We ran HSE06 on monoclinic Sr2VF6 (P2_1/c) and found that its maximum absolute local magnetic moment on V (atomic-sphere integration) is 2.21 μ_B.